vdW-DF-C09 gives wurtzite CdSe (P63mc) (-0.75% biaxial strain in the (0001) plane) a minimum optical phonon frequency ω_min at the Γ point (imaginary modes negative) of 29.61 cm-1.

PBE gives Mg5Zn3S8 (R3m) a harmonic mean of the directional hole effective masses of 0.960 m0.

PBE predicts that ScPb2SbO6 (P4/mmm) (under an applied pressure of 2 GPa) has a mean atomic volume of 13.6 Å³/atom.

PBEsol predicts that HfN (P63mc) has a longitudinal wave velocity of the polycrystalline aggregate of 4.798 km/s, a polycrystalline shear wave velocity of 1.941 km/s and a θ_D^el of 269.2 K. Measurements on HfN (NaCl type, Fm-3m) find a Debye temperature of 291 K (298 K, diffraction, X-ray Debye-Waller factors).

MACE-MPA-0+D3(BJ) (machine-learned potential) predicts that HfTiO4 (P21212) has a mean atomic volume of 11.3 Å³/atom.

PBE predicts that ZnHgSeTe (R3m) has a mean atomic volume of 30.0 Å³/atom.

LDA predicts that ZrN (P63/mmc) (remark: doubtful) has a mean carrier speed at the Fermi energy of 4.749 10⁵ m/s.

WC gives monoclinic CuMnO2 (remark: not the ground state; doubtful) a density of states within about 0.2 eV of the Fermi energy of 0.098 states/eV per atom and a spin polarisation near the Fermi level of 24.91 %.